Simulation summary

r2SCAN predicts that F-43m 3C-SiC with 0.926% Sn occupancy of the C site (4.5×10²⁰ cm⁻³) (neutral dopants in a periodic supercell, undoped r2SCAN lattice parameters, without SOC) (remark: not checked against measurements) has a computed mean energy of the Sn p level in the gap (above the valence band edge) of 0.75 eV, a computed bottom of the Sn p level in the gap (above the valence band edge) of 0.70 eV, a computed top of the Sn p level in the gap (above the valence band edge) of 0.81 eV, a Sn p gap-state occupancy of 100 % and a share on Sn of the Sn p level in the gap of 32 %.